Calculated properties

According to RPBE, In2Al2Se3S3 [C2, no. 5] (remark: doubtful: it includes the strain energy of another functional's geometry) has a heat of formation of -0.56 eV atom⁻¹.